Computed values

When PdIn [Pm-3m, no. 221] (uniaxially strained by +1.6% along [110]) is calculated with r2SCAN, the V/N is 17.5 Å³ per atom.
When KInC2O6 [R-3, no. 148] (biaxially strained by +1.6% in the (0001) plane) is calculated with TM, the V/N is 13.2 Å³ per atom.
When Ti6SeO5 [P-62m, no. 189] is calculated with HSE06, the V/N is 10.7 Å³ per atom.
We ran GFN1-xTB (tight binding) on ZrSe3 [P21/m] (+1.5% biaxial strain in the (001) plane) and found that its lowest zone-centre optic mode frequency (negative when imaginary) is 50.67 cm^-1.
When NiPd3Co4 [C222, no. 21] is calculated with r²SCAN+rVV10, the V/N is 12.4 Å³ per atom.
We ran LDA on BaSb2Te4 [R-3m, no. 166] and found that its bulk modulus B is 47 GPa.
When Y2RuPdZn [Imm2, no. 44] is calculated with PBEsol, the Debye temperature ΘD from the average sound velocity is 269.5 K.
When Ba2SrPbTeS3 [Pm] is calculated with PET-MAD-S 1.6 (machine-learned potential), the aggregate shear-wave velocity VS is 2.106 km s⁻¹ and the Debye temperature ΘD from the average sound velocity is 218.4 K.